First-principles data

r²SCAN+rVV10 run on Sn5PTe4 in Imm2 finished: computed band gap with SOC = 0.00 eV
r2SCAN meta-GGA run on AuCu6Ge2 in Immm finished: computed band gap with SOC = 0.00 eV
r2SCAN meta-GGA run on Pt2AcLiSi2 in P-3m1 finished: computed band gap with SOC = 0.00 eV
r2SCAN meta-GGA run on ordered Hf0.5Ti0.5Rh2Zn in P4/mmm finished: computed band gap with SOC = 0.00 eV
r²SCAN+rVV10 run on K3Pu2Cl8 in Cmmm finished: computed band gap with SOC = 0.00 eV
r2SCAN meta-GGA run on Sc2Sn3 in Fdd2 finished: computed band gap with SOC = 0.00 eV
r²SCAN+rVV10 run on Ba3AuAs in C2/m finished: computed band gap with SOC = 0.00 eV
r²SCAN+rVV10 run on Bi2Y6Sb3Te in C2/m finished: computed band gap with SOC = 0.00 eV